formula  space group  case  method  result
RhIr₂Cr  I-4m2, No. 119  neutral Cr-on-Ir antisite defect (site 1 of 2), 32-atom supercell  DFT (r2SCAN)  density of states within about 0.4 eV of the Fermi energy 0.917 states/eV per atom; spin polarization P close to the Fermi level 19.58 %
Nb₃Si₂  P4/mbm, No. 127  Ge-on-Si substitution, substituted fraction x = 1/12  HSE12  density of states within about 0.4 eV of the Fermi energy 0.398 states/eV per atom
MoNiSi  Pnma  -  hybrid DFT (HSE06)  density of states within about 0.4 eV of the Fermi energy 0.440 states/eV per atom
VCl₂I  Amm2, No. 38  neutral native I interstitial, 32-atom supercell  rVV10  density of states within about 0.4 eV of the Fermi energy 0.590 states/eV per atom; spin polarization P close to the Fermi level 79.39 %; total magnetization of the cell 13 μ_B; highest spin magnetic moment among all atomic sites 1.855 μ_B
HgAsP  P3m1, No. 156  Te-on-P substitution, substituted fraction x = 1/9  rVV10  density of states within about 0.4 eV of the Fermi energy 0.235 states/eV per atom
Ti₇ZrC₄  Pm, No. 6  neutral vacancy on the Ti sublattice (site 3 of 5), 36-atom supercell  HISS  density of states within about 0.4 eV of the Fermi energy 0.416 states/eV per atom
LaFe5Al7  C2  Zn substituting for Al (next to 7 Al, 6 Fe and 1 La), 1 in 14  hybrid DFT (HSE06)  density of states within about 0.4 eV of the Fermi energy 0.285 states/eV per atom; spin polarization P close to the Fermi level -20.30 %; total magnetization of the cell 24.77 μ_B; highest spin magnetic moment among all atomic sites 2.950 μ_B
Al₈Sc₃La  Cm, No. 8  Ti-on-Sc substitution (next to 12 Al, 3 La and 1 Sc), substituted fraction x = 1/9  rev-vdW-DF2  density of states within about 0.4 eV of the Fermi energy 0.594 states/eV per atom
MgYAg6  C2/m  neutral Y vacancy, 32-atom cell  DFT (r2SCAN)  density of states within about 0.4 eV of the Fermi energy 0.374 states/eV per atom
NiAs-type AlP  -  -  DFT (PBEsol)  density of states within about 0.4 eV of the Fermi energy 0.198 states/eV per atom
Cu₈YMg₃  Cm, No. 8  -  r²SCAN+SOC  density of states within about 0.4 eV of the Fermi energy 0.443 states/eV per atom
Ti₃N  P6₃22, No. 182  neutral native Ti interstitial, 24-atom supercell  hybrid DFT (HSE06)  density of states within about 0.4 eV of the Fermi energy 0.482 states/eV per atom
rhombohedral Sb  -  Ti substitutional, substituted fraction x = 1/32  HISS  density of states within about 0.4 eV of the Fermi energy 0.343 states/eV per atom
Al₄Zn₄Ag₃  P-1, No. 2  -  DFT (PBEsol)  density of states within about 0.4 eV of the Fermi energy 0.302 states/eV per atom
Ni₃Pt₄Fe  I4/mmm, No. 139  -  SOGGA  density of states within about 0.4 eV of the Fermi energy 1.194 states/eV per atom; spin polarization P close to the Fermi level -34.35 %; highest spin magnetic moment among all atomic sites 3.111 μ_B
CoPt3Ni4  P4/mmm  Mn substituting for Pt (site 2 of 2), 16.7% Mn  r²SCAN+rVV10  density of states within about 0.4 eV of the Fermi energy 0.928 states/eV per atom; spin polarization P close to the Fermi level -59.34 %; total magnetization of the cell 15.89 μ_B; highest spin magnetic moment among all atomic sites 3.914 μ_B